With HSE06 hybrid DFT, we obtain for MgS (space group P42/mnm) (at 6 GPa) a calculated energy gap of 3.99 eV.

Calculations on BaNb2O6 (space group No. 55) with r2SCAN meta-GGA yield a lowest zone-centre optic mode frequency (negative when imaginary) of 26.50 cm-1.